Computed values

Calculations on the (1 0 0) face of YRh2Ge2 (space group I4/mmm) (4.1 Å film) with r2SCAN+rVV10 yield a surface formation energy of 1.89 J m-2.

Calculations on the (0 1 0) face of PtNiSi2 (space group Pmc21) (11.7 Å film) with PBEsol (remark: doubtful: it includes the strain energy of another functional's geometry) yield a surface formation energy of 2.45 J m-2.

Calculations on the (1 0 0) face of Ti4CN (space group I-4m2) (4.2 Å film) with PET-OMAD-S (machine-learned potential) yield a surface formation energy of 1.97 J m-2.

Calculations on the (0001) face of α-Li3Sb (4.2 Å film) with PBE yield a surface formation energy of 0.39 J m-2.

Calculations on the (11-20) surface of NbMoN2 (space group P63/mmc) (4.4 Å film) with MACE-MPA-0 (machine-learned potential) yield a surface formation energy of 2.18 J m-2.

Calculations on the (0 0 1) face of YNbO4 (space group P2/c) (10.5 Å film) with LDA (remark: doubtful: it includes the strain energy of another functional's geometry) yield a surface formation energy of 1.44 J m-2.

Calculations on the (1 1 0) face of VAuZn2 (space group P4/mmm) (3.9 Å film) with PBE (remark: doubtful: it includes the strain energy of another functional's geometry) yield a surface formation energy of 1.09 J m-2.

Calculations on the (1 0 0) face of WTi5C6 (space group C2/m) (12.8 Å film) with PBE (remark: doubtful: it includes the strain energy of another functional's geometry) yield a surface formation energy of 1.61 J m-2.